## In on Al's site near the interface of Al2O3 on As-terminated In0.5Ga0.5As(001), located 0.4 Å into the amorphous Al2O3 film from interface 1, the upper As-terminated (001) In0.5Ga0.5As surface, bonded to 4 O atoms
TASK results
remark: one site in one model; a metastable level in HSE06; includes a wider rearrangement of the stack; not converged with the cell's size; the same calculation in HSE06 missed its lab check
energy of the 0/-1 transition level relative to the valence-band edge of In0.5Ga0.5As: 0.80 eV
energy of the -1/-2 transition level relative to the valence-band edge of In0.5Ga0.5As: 0.00 eV